K4Pd2Te3Se (space group Cm) was studied in DFT (r2SCAN) (remark: doubtful), where its total (electronic + ionic) dielectric constant equals 10.7.
Ag4Zn2Si2Se3S5 (space group P1) was studied in DFT (PBEsol), where its total (electronic + ionic) dielectric constant equals 10.0.
K4OBrI (space group I4mm) was studied in DFT (PBEsol) (remark: doubtful), where its total (electronic + ionic) dielectric constant equals 9.6.
Within DFT (PBEsol), CsNaSeF6 (space group P312) (+2% biaxial strain in (0001), no Poisson relaxation) is found to have a total (electronic + ionic) dielectric constant of 9.4.
Within DFT (PBEsol), Ag2CaSrCl6 (space group R3) is found to have a total (electronic + ionic) dielectric constant of 8.3.
Cs6B2AsP3 (space group P1) was studied in DFT (r2SCAN), where its total (electronic + ionic) dielectric constant equals 9.1.
Within DFT (r2SCAN), Sr2AlBiO6 (space group I4/m) is found to have a total (electronic + ionic) dielectric constant of 18.4.
CaGa2SiP3N (space group Cm) was studied in DFT (r2SCAN) (remark: doubtful), where its total (electronic + ionic) dielectric constant equals 14.9.